Computed values

* Fe4Co (C2/c), (001) surface, 8.8 Å film: DFT (r2SCAN) (remark: doubtful: it includes the strain energy of another functional's geometry) surface energy 3.93 J/m²